Computed values

[LDA] BSeF [No. 160]: volume = 15.1 Å³/atom